We ran r2SCAN-D4//ωB97X-D3(BJ) on the gas-phase ligand exchange Ir(acac)(cod) + BH3 → IrH(cod) + BH2OC(CH3)(CHC(CH3)(O)) (acac: acetylacetonate, cod: 1,5-cyclooctadiene) (remark: not checked against measurements) and found that its enthalpy change from reactants to products at 298 K is 18.0 kJ mol⁻¹.
When the gas-phase ligand-exchange reaction TaCl5 + BH3 → TaHCl4 + BH2Cl is calculated with CCSD(T)//ωB97X-D3(BJ) (remark: not checked against measurements), the enthalpy change from reactants to products at 298 K is 22.5 kJ mol⁻¹.